non-crystalline InGaZnO₄, Ga atom (neighbours O at 1.79, 1.84, 1.87 and 1.92 Å; nearest metal Ga at 3.16 Å; 2.33 Å from the defect) at interstitial H (charge +1; as a hydroxyl; nearest metals Ga at 2.3 Å, In at 2.7 Å, In at 2.8 Å, Ga at 2.8 Å and In at 3.0 Å) by r2SCAN meta-GGA (remark: not checked against measurements; a learned potential made the glass; without the cell's charged background, about 0.2 eV higher per unit of positive charge; with the core hole its sign may differ) => initial-state Ga 1s binding-energy shift (relative to its element's mean in the defect-free film) 0.25 eV, initial-state Ga 1s binding-energy shift (relative to the same atom without the defect) 0.38 eV